Co substituting for Si at the coincidence interface of B20 CoSi(001) with Ta-terminated WC-type TaN(0001), lowest-energy position, area per antisite 1.54 nm², commensurate at 8:21 surface cells, twist angle of 0°, in-plane strains of -0.5% and -1.5% in TaN; r2SCAN (remark: an idealized interface, with no sites tried inside the TaN; the host has moments that may be an artifact; the interface was relaxed in a higher electronic state); shortest Co-Ta distance from the antisite atom 2.36 Å; shortest Co-Co distance from the antisite atom 2.39 Å; shortest Co-Si distance from the antisite atom 2.40 Å; Bader charge of the Co antisite atom -0.32 e; Hirshfeld magnetic moment of the Co antisite atom 1.36 μB; Voronoi volume of the Co antisite atom 11.9 Å³